Simulation summary

Ag2ZnGa2 (space group P-3m1) by MACE-MPA-0 (machine-learned potential) → elastic constant C44 6.36 GPa, Poisson's ratio (Hill average) 0.406, longitudinal speed of sound in a polycrystal 3.272 km/s, transverse speed of sound in a polycrystal 1.299 km/s, elastic Debye temperature 164.8 K
TiRhGa (space group P63/mmc) by PET-OMAD-S (machine-learned potential) → elastic constant C44 6.87 GPa, Poisson's ratio (Hill average) 0.414, longitudinal speed of sound in a polycrystal 4.909 km/s, transverse speed of sound in a polycrystal 1.879 km/s, elastic Debye temperature 261.6 K
Hg2Mg3S5 (space group R3m) by PET-OMat-S (machine-learned potential) → elastic constant C44 16.40 GPa, Poisson's ratio (Hill average) 0.347, longitudinal speed of sound in a polycrystal 4.241 km/s, transverse speed of sound in a polycrystal 2.054 km/s, elastic Debye temperature 236.4 K
ZrTi2Pd3Si3 (space group P3m1) by PET-OMat-S (machine-learned potential) → elastic constant C44 52.19 GPa, Poisson's ratio (Hill average) 0.320, longitudinal speed of sound in a polycrystal 5.950 km/s, transverse speed of sound in a polycrystal 3.063 km/s, elastic Debye temperature 393.0 K
SrY3Zn2 (space group P4/mmm) by PET-OMAD-S (machine-learned potential) → elastic constant C44 24.81 GPa, Poisson's ratio (Hill average) 0.248, longitudinal speed of sound in a polycrystal 3.669 km/s, transverse speed of sound in a polycrystal 2.124 km/s, elastic Debye temperature 232.6 K
Fr2KAsH2F4 (space group I4/mmm) by PET-MAD-S 1.6 (machine-learned potential) → elastic constant C44 12.37 GPa, Poisson's ratio (Hill average) 0.210, longitudinal speed of sound in a polycrystal 3.270 km/s, transverse speed of sound in a polycrystal 1.982 km/s, elastic Debye temperature 238.0 K
InBiTe2 (space group R-3m) by DFT-PBEsol → elastic constant C44 41.54 GPa, Poisson's ratio (Hill average) 0.243, longitudinal speed of sound in a polycrystal 3.047 km/s, transverse speed of sound in a polycrystal 1.776 km/s, elastic Debye temperature 184.4 K
Nb5WC3N3 (space group P3m1) by PET-OMAD-S (machine-learned potential) → elastic constant C44 158.8 GPa, Poisson's ratio (Hill average) 0.267, longitudinal speed of sound in a polycrystal 7.470 km/s, transverse speed of sound in a polycrystal 4.211 km/s, elastic Debye temperature 635.7 K
ZrVNb2N4 (space group P3m1) by MACE-MPA-0 (machine-learned potential) → elastic constant C44 136.7 GPa, Poisson's ratio (Hill average) 0.274, longitudinal speed of sound in a polycrystal 8.181 km/s, transverse speed of sound in a polycrystal 4.568 km/s, elastic Debye temperature 687.6 K
cristobalite-type boron phosphate (space group I-4) by PET-OMAD-S (machine-learned potential) → elastic constant C44 63.84 GPa, Poisson's ratio (Hill average) 0.105, longitudinal speed of sound in a polycrystal 7.016 km/s, transverse speed of sound in a polycrystal 4.662 km/s, elastic Debye temperature 688.6 K
SrRh2P2 (space group P3221) by SevenNet-l3i5 (machine-learned potential) → elastic constant C44 39.17 GPa, Poisson's ratio (Hill average) 0.396, longitudinal speed of sound in a polycrystal 5.149 km/s, transverse speed of sound in a polycrystal 2.138 km/s, elastic Debye temperature 270.6 K
La2AgGa3 (space group P3m1) by PET-OMAD-S (machine-learned potential) → elastic constant C44 38.07 GPa, Poisson's ratio (Hill average) 0.298, longitudinal speed of sound in a polycrystal 3.739 km/s, transverse speed of sound in a polycrystal 2.007 km/s, elastic Debye temperature 235.4 K
ScZrRuCo (space group P4mm) by PET-OMat-S (machine-learned potential) → elastic constant C44 50.10 GPa, Poisson's ratio (Hill average) 0.297, longitudinal speed of sound in a polycrystal 5.493 km/s, transverse speed of sound in a polycrystal 2.950 km/s, elastic Debye temperature 385.5 K
Th2NBiO (space group P3m1) by SevenNet-0 (machine-learned potential) → elastic constant C44 38.67 GPa, Poisson's ratio (Hill average) 0.360, longitudinal speed of sound in a polycrystal 3.846 km/s, transverse speed of sound in a polycrystal 1.797 km/s, elastic Debye temperature 212.3 K
Ta5Pt2 (space group I4/mmm) by EAM (force field) (remark: doubtful: it relaxed to a cell whose proportions differ from the given one's by over 8%) → elastic constant C44 79.46 GPa, Poisson's ratio (Hill average) 0.367, longitudinal speed of sound in a polycrystal 3.906 km/s, transverse speed of sound in a polycrystal 1.790 km/s, elastic Debye temperature 231.2 K
Ti2AgAl3 (space group R-3m) by SevenNet-0 (machine-learned potential) → elastic constant C44 40.99 GPa, Poisson's ratio (Hill average) 0.324, longitudinal speed of sound in a polycrystal 6.131 km/s, transverse speed of sound in a polycrystal 3.126 km/s, elastic Debye temperature 408.8 K